DFT results

Br6Li2Pt in Fm-3m, #225 | r²SCAN | atomic volume 29 Å³/atom
CoNi2RuSi8 in R-3m, #166, at 12 GPa | GGA-PBEsol | atomic volume 12 Å³/atom
Co2Pt2Rh3 in R3m | GGA-PBEsol | atomic volume 13 Å³/atom
In2Ga2N3As in P3m1, +1.6% uniaxial strain along [0001] | GGA-PBEsol | atomic volume 16 Å³/atom
F6HgRh in R-3, #148 | r²SCAN+rVV10 | atomic volume 13 Å³/atom
Tl6Zr in Fm-3m, #225 | HSE | atomic volume 28 Å³/atom
Li2PbSi in F-43m, #216 | WC | atomic volume 20 Å³/atom
GeH4 in C2/c, #15 | rev-vdW-DF2 (remark: doubtful: two programs disagree under rev-vdW-DF2) | atomic volume 14 Å³/atom